We ran r2SCAN-D4/SMD//B3LYP-D4 on the reaction of HF with the tin silicate model compound SnF3-OSi(OH)3 to break the Sn–O bond under aqueous conditions (pathway with the entering group first bound to the metal, at 1 M etchant with 3 more explicit waters) (remark: this method missed its lab check; includes the metal's uptake of water; the metal may hold too few waters; forms with a further bridge, which can be much lower, were left out) and found that its Gibbs energy of the reactant complex relative to the separated reactants (25 °C) is -119.1 kJ/mol, its Gibbs energy of the first transition state relative to the separated reactants (Sn-F forms, 25 °C) is -72.4 kJ/mol, its Gibbs energy of the first intermediate relative to the separated reactants (with the bond whole and a new group other than water on the metal, 25 °C) is -132.3 kJ/mol, its Gibbs energy of the second transition state relative to the separated reactants (H transfer, 25 °C) is -129.7 kJ/mol, its Gibbs energy of the second intermediate relative to the separated reactants (with the bond whole and a new group other than water on the metal, 25 °C) is -137.4 kJ/mol and its Gibbs energy of the third transition state relative to the separated reactants (Sn-O breaks, 25 °C) is -82.3 kJ/mol.